At the MACE-MPA-0 (machine-learned potential) level, Ni₂CuSn (P3m1, No. 156) (-4.5% biaxial strain parallel to (0001)) shows an E_strained − E_unstrained of 52.17 meV per atom and an average in-plane stress (σxx + σyy)/2 (tensile > 0) of -13.60 GPa.
According to r2SCAN, Hf3ZrC2N2 (I4/mmm) (-2.25% biaxial strain in the (001) plane) (remark: doubtful) has an E_strained − E_unstrained of 26.73 meV per atom.
According to PBE+SOC, wurtzite BeTe (uniaxially strained by +0.75% along [112̄0]) has an E_strained − E_unstrained of 0.495 meV per atom and a uniaxial stress σ (positive in tension) of 1.048 GPa.
According to SevenNet-0 (machine-learned potential), Hf₂Sn₂S₇Se (Cm, No. 8) (+1% biaxial strain parallel to (001)) has an E_strained − E_unstrained of 1.076 meV per atom and an average in-plane stress (σxx + σyy)/2 (tensile > 0) of 0.711 GPa.
At the CHGNet 0.3.0 (machine-learned potential) level, Mn3Sn (I4/mmm) (+2.4% biaxial strain in the (001) plane) (remark: doubtful: it relaxed to a cell whose proportions differ from the given one's by over 8%) shows an E_strained − E_unstrained of 2.008 meV per atom and an average in-plane stress (σxx + σyy)/2 (tensile > 0) of 1.911 GPa.
According to PET-MAD-S 1.6 (machine-learned potential), Hf₅CN₄ (R3̄m, No. 166) (uniaxially strained by +1.5% along [11̄00]) has an E_strained − E_unstrained of 2.378 meV per atom and a uniaxial stress σ (positive in tension) of 4.454 GPa.
According to GFN1-xTB (tight binding), CoNiSi₄ (R3̄m, No. 166) ((101̄0) plane strained biaxially by +3%, remaining dimensions unchanged) has an E_strained − E_unstrained of 19.73 meV per atom and an average in-plane stress (σxx + σyy)/2 (tensile > 0) of 6.572 GPa.
At the PET-OMat-S (machine-learned potential) level, MgLaHg₂ (Fm3̄m, No. 225) (uniaxially strained by +1% along [110]) shows an E_strained − E_unstrained of 0.286 meV per atom and a uniaxial stress σ (positive in tension) of 0.365 GPa.
At the GFN1-xTB (tight binding) level, zinc-blende AlP (F-43m) (+2% biaxial strain in the (001) plane, other dimensions held) shows an E_strained − E_unstrained of 7.652 meV per atom and an average in-plane stress (σxx + σyy)/2 (tensile > 0) of 2.759 GPa.
At the PET-OMat-S (machine-learned potential) level, NbW₂Ta (P2/m, No. 10) ((001) plane strained biaxially by -2.4%, remaining dimensions unchanged) shows an E_strained − E_unstrained of 33.30 meV per atom and an average in-plane stress (σxx + σyy)/2 (tensile > 0) of -13.88 GPa.
At the PET-OMat-S (machine-learned potential) level, K₂Sn₂Se₅ (C2/c, No. 15) (-1% biaxial strain parallel to (010)) shows an E_strained − E_unstrained of 0.761 meV per atom and an average in-plane stress (σxx + σyy)/2 (tensile > 0) of -0.393 GPa.
According to PBEsol, CuGaS₂ (P3m1, No. 156) ((0001) plane strained biaxially by -3%, remaining dimensions unchanged) has an E_strained − E_unstrained of 22.70 meV per atom.